Computed values

Calculations on ReMgF6 (R-3, rhombohedral) (at 10 GPa) with CHGNet 0.3.0 (machine-learned potential) yield a cell volume per atom of 11.3 A^3/atom. Calculations on Ir7CoRu4 (C2, monoclinic) with r²SCAN yield a minimum first-shell distance around Ru of 2.650 Å and a longest Ru–X distance (X = first-shell neighbor) of 2.756 Å.